First-principles data

Compound & Symmetry & Case & Theory & Remark & Formation energy for E$_{F}$ in the middle of the band gap [eV] \\
\hline
ZnSO$_{4}$ & #62 & N$_\text{O}$, Wyckoff 4c, x = 0.35, y = 0.25, z = 0.45, in the chemical potential limit that most favors the defect & r2SCAN with HSE06 band edges & By its imaginary polar vibration the perfect crystal would distort at 0 K, and these numbers are for the undistorted form & 2.58 \\